Simulation summary

r2SCAN+rVV10 predicts that PtSnSe3 [C2/m] (+3.6% shear strain between [100] and [010]) has a theoretical electronic band gap of 1.02 eV. LAK predicts that CrAl2Mo2C5 [R3m] has an electronic density of states near the Fermi level (within about 0.2 eV) of 0.435 states/eV per atom, a spin polarisation near the Fermi level of 12.51 % and a maximum atom-resolved spin moment of 2.203 μ_B. rev-vdW-DF2 gives VB₂F₈ [C2/m] a volume of 12.1 Å3/atom. HSE12s gives C₅H₆N₂O₅ [P1̄] a theoretical electronic band gap of 3.73 eV.